Simulation summary

| compound | space group | system | functional | remark | result |
|---|---|---|---|---|---|
| Ti$_{2}$MoCu | Fm-3m, no. 225 | - | PET-OMAD-S (machine-learned potential) | - | Voigt–Reuss–Hill shear modulus 60.33 GPa; Young's modulus E in the Hill approximation 160.5 GPa; elastic modulus C$_{11}$ 219.5 GPa; elastic modulus C$_{12}$ 126.8 GPa; elastic modulus C$_{44}$ 71.93 GPa; Poisson's ratio (Hill) 0.330 |
| HfWC | P31m, no. 157 | - | DFT-HSE06 | - | mean density of states in a window of roughly ±0.4 eV centred on E$_{F}$ 0.340 states/eV per atom; Voigt–Reuss–Hill shear modulus 139.4 GPa; Young's modulus E in the Hill approximation 356.0 GPa; elastic modulus C$_{11}$ 440.0 GPa; elastic modulus C$_{12}$ 175.8 GPa; elastic modulus C$_{13}$ 168.1 GPa |
| BaSr$_{3}$Mg$_{2}$Si$_{4}$O$_{14}$ | Cm, no. 8 | - | DFT-r2SCAN | doubtful | hole effective mass (harmonic mean over directions) 3.346 mₑ |
| ScAgZrS$_{4}$ | Imma, no. 74 | - | r2SCAN+rVV10 | - | calculated largest energy gap near the Fermi level 0.812 eV; calculated energy gap between occupied and unoccupied states 0.812 eV |
| At$_{2}$Br | C2, no. 5 | - | rVV10 | - | wavenumber of the lowest-lying optical phonon at the Brillouin zone centre (negative if imaginary) 16.66 cm-1 |
| TaNbCu2Al2 | #38 | neutral missing niobium atom, 36-atom cell | vdW-DF3-opt1 | doubtful: the average over energy may be far from the value at the Fermi level itself, and can even change the other way | mean density of states in a window of roughly ±0.4 eV centred on E$_{F}$ 0.604 states/eV per atom |
| TiWCr$_{2}$N$_{2}$ | P4mm, no. 99 | (110)-oriented surface, 8.3 Å film | DFT-r2SCAN | - | mean density of states in a window of roughly ±0.2 eV centred on E$_{F}$ 0.397 states/eV per atom |
| lithium niobite (LiNbO$_{2}$) | - | Se substituting for O, 1 in 16 | DFT-PBEsol | - | substitution energy 5.1 eV |